Simulation summary

4H-silicon carbide in P6₃mc, hexagonal, titanium interstitial (Tiᵢ), 4H polytype, charge +3, spin 1/2, about Cs symmetry, nucleus: C with 4 Si at 1.77 to 1.90 Å, 3.96 Å from the atom with the most spin | r2SCAN on HSE06 geometries (remark: a mean over unlike nuclei or directions) | net spin on the atom (in its Voronoi cell) 0.005 electrons
monoclinic hafnia in P2₁/c, monoclinic, vacancy–lanthanum defect pair (VO–LaHf), charge -2, spin 1/2, on the O site with 3 Hf at a mean 2.08 Å, about C1 symmetry, nucleus: Hf with 6 O at 2.03 to 2.31 Å, 3.24 Å from the atom with the most spin | PBEsol on HSE06 geometries | net spin on the atom (in its Voronoi cell) 0.043 electrons
diamond cubic Si in Fd-3m, Ge on Si's site next to a vacancy of Si, charge -1, spin 3/2, about C3v symmetry, nucleus: Si with 4 Si at 2.36 to 2.37 Å, 3.94 Å from the atom with the most spin, mean of 3 alike | HSE (remark: the ground state is unsure) | net spin on the atom (in its Voronoi cell) 0.034 electrons | net s spin on the atom (in its PAW sphere) 0.003 electrons | net p spin on the atom (in its PAW sphere) 0.012 electrons | net d spin on the atom (in its PAW sphere) 0.001 electrons